Calculated properties

Q: What does r2SCAN meta-GGA give for CoPt3 (C2/m)?
A: The absorption of a small sphere in water (400 to 700 nm) is 12 μm²/μm³ and the absorption of a small sphere in water (700 to 1350 nm) is 2.8 μm²/μm³.